Crystal & Symmetry & Functional & Clamped-ion dielectric permittivity ε(∞) & Lowest optical phonon frequency at Γ [cm⁻¹] & top of the phonon spectrum at Γ with the LO–TO correction applied [cm⁻¹] & 1/ε∞ − 1/ε_0 \\
\hline
MoSI & F-43m & DFT-r2SCAN & 8.51 & 87 & 451 & 0.0047 \\